Simulation summary

Be and Hf co-doped wurtzite GaN (4.17% and 4.17% of cation sites, respectively), stress-free, one quasi-random Ga44Be2Hf2N48 cell, uniform polarization reversal through the layered hexagonal structure by r²SCAN (remark: the same calculation in r2SCAN+rVV10 missed its lab check; real films switch at far lower fields) -> Ec,int from the path's maximum slope, forward direction 33.4 MV/cm, backward-switching intrinsic Ec, from the steepest gradient of the energy–polarization path 33.4 MV/cm